DFT results

Task: estimate the SCAN result for BaPtCdGa2 (I-4m2) (-2.25% uniaxial strain along [110]).
Answer: density of states within about 0.2 eV of the Fermi energy 0.602 states/eV per atom

Q: What does WC give for tetragonal Ti$_2$TaMn (I4/mmm, no. 139)?
A: The density of states within about 0.2 eV of the Fermi energy is 1.254 states/eV per atom.

Q: What does WC give for PdCo3GeSi3 (R3)?
A: The density of states within about 0.2 eV of the Fermi energy is 0.440 states/eV per atom.

Q: What does r²SCAN+SOC give for cubic Cr$_3$Ir (Pm$\bar{3}$m, no. 221)?
A: The density of states within about 0.2 eV of the Fermi energy is 1.160 states/eV per atom.

Q: What does vdW-DF-cx give for tetragonal NbCoSe$_2$ (P$\bar{4}$m2, no. 115) (+1.2% isotropic strain within the (001) plane)?
A: The density of states within about 0.2 eV of the Fermi energy is 0.761 states/eV per atom, the average Fermi velocity is 1.643 10⁵ m/s, the DOS spin polarization near E$_F$ is -3.21 %, the largest atomic spin magnetic moment is 0.430 Bohr magnetons, the elastic strain energy is 3.117 meV/atom and the mean biaxial stress (tension positive) is 1.905 GPa.

Task: estimate the HISS result for hexagonal Hf$_6$NiBi$_2$ (P$\bar{6}$2m, no. 189).
Answer: density of states within about 0.2 eV of the Fermi energy 0.429 states/eV per atom

Q: What does rSCAN give for Ta$_2$GaC MAX phase?
A: The density of states within about 0.2 eV of the Fermi energy is 0.361 states/eV per atom.

Task: estimate the HSE06 result for monoclinic SnSeTe (C2/m, no. 12) (using the PtSeTe cell parameters).
Answer: density of states within about 0.2 eV of the Fermi energy 0.267 states/eV per atom

Task: estimate the PBEsol result for tetragonal YMnFeGe$_2$ (I$\bar{4}$m2, no. 119) (+1.5% isotropic strain within the (001) plane).
Answer: density of states within about 0.2 eV of the Fermi energy 0.443 states/eV per atom, DOS spin polarization near E$_F$ -5.03 %, largest atomic spin magnetic moment 2.396 Bohr magnetons, E$_{MCA}$ (positive: easy axis, negative: easy plane) 0.084 meV/atom, MAE density (easy axis if positive) 0.839 MJ/m³ and orbital moment of the most magnetic element 0.024 Bohr magnetons

Task: estimate the PBEsol result for Mg4ZrAg5 (P4/mmm) (-1% biaxial strain in the (110) plane).
Answer: density of states within about 0.2 eV of the Fermi energy 0.469 states/eV per atom, elastic strain energy 1.928 meV/atom and mean biaxial stress (tension positive) -1.582 GPa

Task: estimate the PBEsol result for FeCo4In5 (P4/mmm).
Answer: density of states within about 0.2 eV of the Fermi energy 0.836 states/eV per atom and largest atomic spin magnetic moment 2.230 Bohr magnetons

Q: What does LDA (VWN) give for ErAlSi2 (P-3m1)?
A: The density of states within about 0.2 eV of the Fermi energy is 4.257 states/eV per atom, the DOS spin polarization near E$_F$ is -95.05 % and the largest atomic spin magnetic moment is 2.404 Bohr magnetons.

Q: What does HSE06 give for rhombohedral Hf$_3$Ti$_2$C$_2$N$_3$ (R3m, no. 160)?
A: The density of states within about 0.2 eV of the Fermi energy is 0.206 states/eV per atom.

Q: What does LDA give for orthorhombic Sc$_3$SiS$_2$ (Immm, no. 71) (+0.5% isotropic strain within the (001) plane)?
A: The density of states within about 0.2 eV of the Fermi energy is 0.321 states/eV per atom.

Task: estimate the HSE12 result for trigonal AuPd$_2$CuSn$_2$ (P3m1, no. 156) (under uniaxial strain of +1% in the [1$\bar{1}$00] direction).
Answer: density of states within about 0.2 eV of the Fermi energy 0.227 states/eV per atom, elastic strain energy 0.011 meV/atom and tension-positive uniaxial stress 0.071 GPa

Task: estimate the PBEsol result for orthorhombic MoWO$_5$ (Amm2, no. 38).
Answer: density of states within about 0.2 eV of the Fermi energy 0.316 states/eV per atom